Simulation summary

According to r²SCAN, scheelite-type PbWO4 (I41/a) (+1% uniaxial strain along [001], other dimensions held) has a hole mass (harmonic mean over directions) of 1.461 m_e, an energy relative to the unstrained cell of 0.256 meV/atom and a uniaxial stress, positive in tension of 0.976 GPa. At the rVV10 level, C₁₀H₂₂ (decane) (P1̄) (at p = 0.5 GPa) (remark: doubtful) shows a hole mass (harmonic mean over directions) of 2.281 m_e. At the PBEsol+D3(BJ) level, C4H12F4O2Se2Sn2 (P-1) (-2.4% uniaxial strain along [100]) (remark: doubtful: the cell may not be fully relaxed) shows a hole mass (harmonic mean over directions) of 2.696 m_e. At the HLE16 level, Hg₃Mg₃Se₅Te (P3m1) shows a hole mass (harmonic mean over directions) of 0.302 m_e. At the r²SCAN level, Au₂PRbSe₄ (I222) (+2.25% (001) biaxial strain) shows a hole mass (harmonic mean over directions) of 0.695 m_e, an energy relative to the unstrained cell of 4.246 meV/atom and a mean in-plane stress, positive in tension of 1.004 GPa. According to DFT-LDA, H₆Si₂Zn (P2₁/c) has a hole mass (harmonic mean over directions) of 1.297 m_e. According to rVV10, C₁₄H₂₄Ge₂ (C2/m) (remark: doubtful) has a hole mass (harmonic mean over directions) of 2.605 m_e. According to MVS, As₅Ga₆P (C2) (+3% strain along [100], no Poisson relaxation) has a hole mass (harmonic mean over directions) of 0.215 m_e. According to r²SCAN, B3 beryllium telluride (+1.6% (111) biaxial strain) has a hole mass (harmonic mean over directions) of 0.298 m_e, an energy relative to the unstrained cell of 5.021 meV/atom and a mean in-plane stress, positive in tension of 2.157 GPa. According to GGA-PBEsol, ZnSb₂O₆ (zinc antimonate) (C2/m) (at p = 15 GPa) (remark: doubtful) has a hole mass (harmonic mean over directions) of 1.169 m_e. According to MS0, CdHgMg₂Se₄ (P3) has a hole mass (harmonic mean over directions) of 0.319 m_e. At the GGA-PBEsol level, GeNO₂Sc (Imma) shows a hole mass (harmonic mean over directions) of 0.677 m_e and a median energy of the optical transitions of 5.964 eV. At the rVV10 level, Cl₄Ge₂H₂ (P2₁/c) (remark: doubtful) shows a hole mass (harmonic mean over directions) of 2.031 m_e. At the r²SCAN level, K₂O₄PTl (Imm2) (+1.5% (001) biaxial strain) (remark: doubtful) shows a hole mass (harmonic mean over directions) of 1.453 m_e. At the HISS level, C₁₁H₁₇NSe₃ (P1) (remark: doubtful) shows a hole mass (harmonic mean over directions) of 5.330 m_e. According to rVV10, C₁₆H₆S₆ (C2/c) (at p = 1.5 GPa) has a hole mass (harmonic mean over directions) of 1.072 m_e. According to GGA-PBEsol, LiS (lithium disulfide) (P6₃/mmc) (+1.5% (0001) biaxial strain) has a hole mass (harmonic mean over directions) of 0.790 m_e, an energy relative to the unstrained cell of 1.995 meV/atom and a mean in-plane stress, positive in tension of 1.503 GPa. At the r²SCAN level, Pt₃Rb₂S₄ (Fmmm) (-3% (001) biaxial strain) (remark: doubtful) shows a hole mass (harmonic mean over directions) of 1.713 m_e. According to r²SCAN, Cl₄LiLu (I4₁/a) (+2.4% equibiaxial strain in (100), other strain components zero) (remark: doubtful) has a hole mass (harmonic mean over directions) of 1.125 m_e. According to GGA-PBEsol, Cr₂KO₈RbSr (R3m) (+4.5% (0001) biaxial strain) (remark: doubtful) has a hole mass (harmonic mean over directions) of 3.379 m_e. At the r²SCAN level, Al₂CaTe₄ (I422) (+1% (110) biaxial strain) (remark: doubtful) shows a hole mass (harmonic mean over directions) of 0.523 m_e. According to r²SCAN, In₂S₃ (indium sulfide) (Cc) (uniaxial [010] strain of -1.5%) has a hole mass (harmonic mean over directions) of 1.005 m_e, an energy relative to the unstrained cell of 0.458 meV/atom and a uniaxial stress, positive in tension of -0.362 GPa. At the rev-vdW-DF2 level, Ge₄S₇Sb₂ (R3̄m) (uniaxial [11̄00] strain of -2%) (remark: doubtful) shows a hole mass (harmonic mean over directions) of 0.203 m_e. According to r²SCAN, GeP₆Si₂Zn₃ (C2) has a hole mass (harmonic mean over directions) of 0.267 m_e. According to GGA-PBEsol, RhC₆N₆H₃ (P3̄1m) (+2.4% equibiaxial strain in (0001), other strain components zero) has a hole mass (harmonic mean over directions) of 3.316 m_e, an energy relative to the unstrained cell of 4.605 meV/atom and a mean in-plane stress, positive in tension of 2.489 GPa. According to DFT-LDA, Cs₂Se₅ (C2/m) has a hole mass (harmonic mean over directions) of 0.460 m_e. At the GGA-PBEsol level, AgInOS (P2₁/c) (in the unit cell of AgGaOS) shows a hole mass (harmonic mean over directions) of 0.930 m_e and a median energy of the optical transitions of 4.402 eV. According to r²SCAN+D3(BJ), AsAuCs₂ (Cmcm) (in the unit cell of Cs₂AuSb) has a hole mass (harmonic mean over directions) of 1.126 m_e. According to TASK, Br₅ClHfRb₂ (I4mm) (remark: doubtful) has a hole mass (harmonic mean over directions) of 1.507 m_e. At the rSCAN level, Cl₂ILi (P6₃/mmc) shows a hole mass (harmonic mean over directions) of 0.921 m_e. According to GGA-PBEsol, Cs₂HgRb₂Sb₂ (R3̄m) (+2% (0001) biaxial strain) has a hole mass (harmonic mean over directions) of 1.124 m_e, an energy relative to the unstrained cell of 2.647 meV/atom and a mean in-plane stress, positive in tension of 0.416 GPa. According to r²SCAN, Ba2Ti2SnO8 (C2/m) has a hole mass (harmonic mean over directions) of 1.468 m_e.